With MACE-MPA-0 (machine-learned potential), we obtain for the (11-20) surface of NaO (disodium peroxide) (No. 194) (3.7 Å film) (remark: doubtful) a surface formation energy of 0.44 J m⁻².